First-principles data

DFT-HSE06 predicts that a vacancy of C next to interstitial H in 4H-SiC [P63mc] (4H polytype, charge 0, spin 1/2, on the quasi-cubic site of C, about Cs symmetry, nucleus: C with 4 Si at 1.88 to 1.90 Å, 1.9 Å from the atom with the most spin) has a principal ¹³C hyperfine value (smallest in size) of 25.8 MHz, a principal ¹³C hyperfine value (middle in size) of 26.8 MHz, a principal ¹³C hyperfine value (largest in size) of 39.3 MHz and a core-polarization part of the isotropic ¹³C hyperfine coupling of -3.62 MHz.